{"compound": "Mo in fcc Ir (at the Σ7 (321)[-111] STGB)", "system": "boundary loaded with 1.21 solute atoms per nm²", "method": "PBEsol", "remark": "the same calculation in r2SCAN missed its lab check; the solute's site lies off the boundary plane", "energy change on moving the solute from its most stable bulk Ir site to the most stable segregation site (negative if bound) [eV]": -0.01}